Calculated properties

[r2SCAN+U] Tl2NiCrF6 (thallium nickel chromium fluoride) [#139]: formation energy from the elements = -2.29 eV/atom
[DFT (r2SCAN)] Y3Al5S12 [Ia-3d]: formation energy from the elements = -1.69 eV/atom
[DFT (r2SCAN)] Sc2MgFeC (scandium magnesium iron carbide) [#123]: formation energy from the elements = -0.27 eV/atom
[DFT (r2SCAN)] Ce3Am2O10 [C2/m]: formation energy from the elements = -3.46 eV/atom
[r2SCAN+rVV10] C7H13Cl3HgN2 [Cc]: formation energy from the elements = -0.28 eV/atom
[r2SCAN+rVV10] BiScIn2S6 (bismuth scandium indium sulfide) [#11]: formation energy from the elements = -0.98 eV/atom
[DFT (r2SCAN)] LiPu4O12 (lithium plutonium oxide) [#12]: formation energy from the elements = -2.64 eV/atom
[r2SCAN+U] CaNi2O4 [Pnma]: formation energy from the elements = -1.67 eV/atom
[DFT (r2SCAN)] LiSrB9O15 [R3c]: formation energy from the elements = -2.69 eV/atom
[DFT (r2SCAN)] Sr-Pd-Sn compound Sr3Pd2Sn7 [#65]: formation energy from the elements = -0.60 eV/atom
[DFT (r2SCAN)] Mg-Zr-Ta compound MgZr2Ta [#65]: formation energy from the elements = 0.08 eV/atom
[DFT (r2SCAN)] Ta2NiP [P21/m]: formation energy from the elements = -0.76 eV/atom